Simulation summary

## BaNi3(P2O7)2 (P21/c)
r2SCAN+U results
elastic constant (C46): 0.0 GPa

## Mg4PtGa3 (Pmm2)
r²SCAN results
mean Bader charge (Mg): 1.55 e
mean Bader charge (Pt): -2.36 e
mean Bader charge (Ga): -1.28 e

## Li2FeSi4O10 (P-1)
r2SCAN+U results
magnetisation: 0.23 T

## intermetallic Ti5MnRu4 (No. 123)
r²SCAN results
mean interband ε2 from 800 to 2500 nm: 24

## Cd2GeSe4 (No. 121)
r2SCAN+rVV10 results
electron density of states mass: 0.20 m_e
effective density of conduction states at 300 K: 2.2e+18 per cm³
distance to the next conduction band: 1.17 eV
hole mass: 1.1 m_e
hole density of states mass: 1.9 m_e
effective density of valence states at 300 K: 6.5e+19 per cm³

## intermetallic Ba2Pd7 (No. 166)
r²SCAN results
bulk modulus: 98 GPa

## Cs2TcOBr5 (No. 107)
HSE results
theoretical least direct gap: 2.12 eV
theoretical band gap with spin-orbit coupling: 2.12 eV

## MnAl2Cl8 (C2/c)
r2SCAN+U+rVV10 shifted to the HSE06 gap results
refractive index at 589 nm (perpendicular to the bc plane): 1.70
refractive index at 589 nm (along b): 1.72
refractive index at 589 nm (along c): 1.72

## Hf3SnN2 (P63/mmc)
r²SCAN results
states at the Fermi level per eV per atom of its element (Hf 5d): 0.34
states at the Fermi level per eV per atom of its element (Sn 5s): 0.059
states at the Fermi level per eV per atom of its element (Sn 5p): 0.17
states at the Fermi level per eV per atom of its element (N 2p): 0.070

## intermetallic Ba2Pd2Sn (No. 15)
r²SCAN results
interband ε2 (3 eV): 8.0
interband ε2 (5 eV): 5.5

## strontium silver silicide (Sr2AgSi3) (No. 70)
r²SCAN results
mean Bader basin volume (Sr): 19.6 Å³
mean Bader basin volume (Ag): 26.4 Å³
mean Bader basin volume (Si): 26.0 Å³

## cesium potassium nickel fluoride (Cs2KNiF6) (No. 139)
HSE results
theoretical least direct gap: 3.06 eV

## cesium calcium thorium sulfide (Cs2CaThS4) (No. 10)
r2SCAN+rVV10 results
electron effective mass: 0.63 electron masses

## intermetallic Zr3Mn2In3 (No. 189)
r²SCAN results
plasma frequency: 3.15 eV
rms Fermi velocity: 4.14 ×10⁵ m/s
resistivity times mean free path: 22.0 ×10⁻¹⁶ Ω m²
lowest plasma frequency: 2.33 eV
highest plasma frequency: 4.36 eV
resistivity times mean free path along best axis: 12.5 ×10⁻¹⁶ Ω m²

## intermetallic SrCo2Zn3 (No. 191)
r²SCAN results
unscreened plasma energy of free electrons: 3.16 eV
lowest plasmon: 11.94 eV
plasmonic quality −ε1/ε2 at 633 nm: 0.38
sunlight absorbed by an opaque piece: 40 %
daylight through a 10 nm film: 28 %
mean interband ε2 from 800 to 2500 nm: 39

## Sc4Ni2PtAu (R-3m)
r²SCAN results
states at the Fermi level: 0.57 per eV per atom

## barium platinum gallium silicide (BaPt3GaSi) (No. 63)
r²SCAN results
theoretical band gap: 0.0 eV

## K2SeBr2F4 (No. 139)
r2SCAN shifted to the HSE06 gap results
refractive index at 589 nm (across c): 1.73
refractive index at 589 nm (along c): 3.42

## AgBSe2 (C2/c)
r²SCAN results
bulk over shear modulus: 2.25
longitudinal sound speed: 3.53 km/s
transverse sound speed: 1.86 km/s
mean sound speed: 2.08 km/s
Debye temperature: 232 K
minimum lattice thermal conductivity: 0.57 W/(m K)

## intermetallic Mg4Ag2Ga3 (No. 12)
r²SCAN results
states at the Fermi level per eV per atom of its element (Ag 4d): 0.049
states at the Fermi level per eV per atom of its element (Ga 4s): 0.094
states at the Fermi level per eV per atom of its element (Ga 4p): 0.44

## yttrium rhodium iridium silicide (Y2Rh3IrSi4) (No. 115)
r²SCAN results
volume: 16 Å³ per atom

## PbLaAgTe3 (P21/m)
r2SCAN+rVV10 results
electrons per atom (filled shells, La 4f): 0.2
band centre from the valence band top (filled shells, La 4f): -1.26 eV
electrons per atom (filled shells, Te 5s): 1.7
band centre from the valence band top (filled shells, Te 5s): -10.68 eV
electrons per atom (filled shells, Te 5p): 4.5
band centre from the valence band top (filled shells, Te 5p): -2.03 eV

## cerium americium oxide (Ce4AmO10) (No. 139)
r²SCAN results
nearest neighbours (Am–O): 2.34 Å
nearest neighbours (Ce–O): 2.35 Å

## palladium silver antimonide (Pd14AgSb) (No. 123)
r²SCAN results
volume: 15 Å³ per atom